Calculated properties

DFT (LDA) run on polar orthorhombic (Pca21) ZrO2 with Sc on 6.25% of the cation sites and W on 3.12% of the cation sites, stress-free, one quasi-random Zr29Sc2WO64 cell (remark: not checked against measurements) finished: theoretical energy band gap (counting any defect levels) = 2.57 eV